Simulation summary

Task: estimate the SevenNet-l3i5 (machine-learned potential) result for L10 NiPt (P4/mmm).
Answer: lowest zone-center optical phonon frequency (negative if imaginary) 180.3 cm^-1

Q: What does Tersoff (force field) give for SiGe (P3m1) (-2% uniaxial strain along [0001])?
A: The lowest zone-center optical phonon frequency (negative if imaginary) is 100.9 cm^-1.

Q: What does PET-OMat-S (machine-learned potential) give for NiRu2 (Immm)?
A: The lowest zone-center optical phonon frequency (negative if imaginary) is 162.0 cm^-1.

Q: What does PBE+D3(BJ) give for Cd2SbCl (R3m)?
A: The lowest zone-center optical phonon frequency (negative if imaginary) is 18.25 cm^-1.

Task: estimate the PBE result for Tl2CdGeTe4 (I-42m) (+2% axial strain in the [001] direction).
Answer: lowest zone-center optical phonon frequency (negative if imaginary) 20.02 cm^-1

Q: What does MACE-MPA-0 (machine-learned potential) give for CsNbO3 (R3m)?
A: The lowest zone-center optical phonon frequency (negative if imaginary) is 144.4 cm^-1.

Q: What does PET-MAD-S 1.6 (machine-learned potential) give for TiW (P21/m) (under biaxial strain of +1.5% in the (001) plane)?
A: The lowest zone-center optical phonon frequency (negative if imaginary) is 129.4 cm^-1.

Q: What does PBEsol give for YScInN3 (P3m1) ((10-10) in-plane biaxial strain of +1.6%, no out-of-plane cell relaxation)?
A: The lowest zone-center optical phonon frequency (negative if imaginary) is 90.88 cm^-1, the orientationally averaged electronic relative permittivity εr,∞ is 9.522 and the long-wavelength refractive index n∞ averaged over polarisation directions is 3.086.